First-principles data

According to B2GP-PLYP-D3(BJ)//ωB97X-D3(BJ), the gas-phase DEA channel TiH3(SH) + e⁻ → TiH3 + SH⁻ (remark: not checked against measurements) has a thermochemical threshold energy at 0 K of 1.14 eV. At the r2SCAN-D4//ωB97X-D3(BJ) level, the gas-phase dissociative ionization e⁻ + BBr3(py) → BBr3⁺ + pyridine + 2 e⁻ (py: pyridine) (remark: not checked against measurements) shows a thermochemical threshold energy at 0 K of 11.34 eV. According to PBE0-D3(BJ)//ωB97X-D3(BJ), dissociative electron attachment to gas-phase Ti(GeH3)Cl3 yielding Cl⁻ and Ti(GeH3)Cl2 (remark: not checked against measurements) has a thermochemical threshold energy at 0 K of 0.66 eV. According to r2SCAN-D4//ωB97X-D3(BJ), the gas-phase dissociative ionization e⁻ + GaMe(NMe3) → GaMe⁺ + NMe3 + 2 e⁻ (remark: not checked against measurements) has a thermochemical threshold energy at 0 K of 8.23 eV. At the ωB97M-V//ωB97X-D3(BJ) level, the gas-phase dissociative ionization e⁻ + SnMe3Ph → SnMe2Ph⁺ + CH3 + 2 e⁻ (remark: not checked against measurements) shows a thermochemical threshold energy at 0 K of 9.07 eV. According to r2SCAN-D4//ωB97X-D3(BJ), the gas-phase dissociative ionization e⁻ + SnMe3(CH2SiMe3) → SnMe2(CH2SiMe3) + CH3⁺ + 2 e⁻ (remark: not checked against measurements) has a thermochemical threshold energy at 0 K of 12.83 eV. According to PBE0-D3(BJ)//ωB97X-D3(BJ), WOBr2⁻ formation by electron attachment to gas-phase WO2Br2 with loss of a neutral oxygen atom (remark: not checked against measurements) has a thermochemical threshold energy at 0 K of 4.99 eV. At the r2SCAN-D4//ωB97X-D3(BJ) level, the gas-phase dissociative electron attachment e⁻ + AlCl2(NHMe) → AlCl2⁻ + NHMe (remark: not checked against measurements) shows a thermochemical threshold energy at 0 K of 1.88 eV. According to r2SCAN-D4//ωB97X-D3(BJ), the dipolar dissociation (DD) channel e⁻ + B(GeH3)Cl2 → [GeH3]⁻ + [BCl2]⁺ + e⁻ (gas phase) (remark: not checked against measurements) has a thermochemical threshold energy at 0 K of 9.11 eV. At the B2GP-PLYP-D3(BJ)//ωB97X-D3(BJ) level, the dissociative (e,2e) ionization of gas-phase GaH3(NH3) to NH3⁺ and neutral GaH3 (remark: not checked against measurements) shows a thermochemical threshold energy at 0 K of 10.88 eV. According to ωB97M-V//ωB97X-D3(BJ), the gas-phase dissociative ionization e⁻ + ZrCl4(py) → ZrCl3(py)⁺ + Cl + 2 e⁻ (py: pyridine) (remark: not checked against measurements) has a thermochemical threshold energy at 0 K of 10.38 eV. According to PBE0-D3(BJ)//ωB97X-D3(BJ), dissociative electron attachment to gas-phase SnH3(SiH3) yielding H⁻ and SnH2(SiH3) (remark: not checked against measurements) has a thermochemical threshold energy at 0 K of 2.44 eV. According to r2SCAN-D4//ωB97X-D3(BJ), electron-impact cracking of CFClBr2 gas to CFClBr⁺ + Br + 2e⁻ has a thermochemical threshold energy at 0 K of 10.50 eV. At the ωB97M-V//ωB97X-D3(BJ) level, SiHBrI⁻ formation by electron attachment to gas-phase SiHFBrI with loss of a neutral fluorine atom (remark: not checked against measurements) shows a thermochemical threshold energy at 0 K of 3.66 eV. According to ωB97M-V//ωB97X-D3(BJ), the gas-phase dissociative ionization e⁻ + SnCl4(NH3) → SnCl3(NH3)⁺ + Cl + 2 e⁻ (remark: not checked against measurements) has a thermochemical threshold energy at 0 K of 10.42 eV. According to B2GP-PLYP-D3(BJ)//ωB97X-D3(BJ), the gas-phase dissociative ionization e⁻ + Ni(CO)3(py) → Ni(CO)2(py) + CO⁺ + 2 e⁻ (py: pyridine) (remark: not checked against measurements) has a thermochemical threshold energy at 0 K of 15.57 eV. At the B2GP-PLYP-D3(BJ)//ωB97X-D3(BJ) level, the gas-phase dissociative ionization e⁻ + Ni(CO)3(thf) → Ni(CO)3⁺ + THF + 2 e⁻ (thf: tetrahydrofuran) (remark: not checked against measurements; the double hybrid and the other functionals disagree) shows a thermochemical threshold energy at 0 K of 10.35 eV. At the ωB97M-V//ωB97X-D3(BJ) level, electron-impact cracking of CHFBr2 gas to CHFBr⁺ + Br + 2e⁻ shows a thermochemical threshold energy at 0 K of 10.96 eV. According to B2GP-PLYP-D3(BJ)//ωB97X-D3(BJ), the gas-phase dissociative electron attachment e⁻ + Si(OH)(OtBu) → Si(OH) + OtBu⁻ (remark: not checked against measurements) has a thermochemical threshold energy at 0 K of 3.06 eV. According to PBE0-D3(BJ)//ωB97X-D3(BJ), the gas-phase ion-pair formation e⁻ + GeMe4 → GeMe3⁺ + CH3⁻ + e⁻ (remark: not checked against measurements) has a thermochemical threshold energy at 0 K of 9.68 eV. According to ωB97M-V//ωB97X-D3(BJ), the gas-phase dissociative ionization e⁻ + AlPhCl2 → AlPhCl + Cl⁺ + 2 e⁻ (remark: not checked against measurements) has a thermochemical threshold energy at 0 K of 18.20 eV. According to PBE0-D3(BJ)//ωB97X-D3(BJ), the gas-phase dissociative electron attachment e⁻ + GeH2F → GeH2 + F⁻ (remark: not checked against measurements) has a thermochemical threshold energy at 0 K of 0.98 eV. According to CCSD(T)//ωB97X-D3(BJ), the gas-phase dissociative electron attachment e⁻ + TiEtCl2 → TiEtCl + Cl⁻ (remark: not checked against measurements) has a thermochemical threshold energy at 0 K of 1.43 eV. At the CCSD(T)//ωB97X-D3(BJ) level, the gas-phase EI fragmentation pathway AlCl(OH)2 + e⁻ → Al(OH)2 + Cl⁺ + 2e⁻ (remark: not checked against measurements) shows a thermochemical threshold energy at 0 K of 18.01 eV.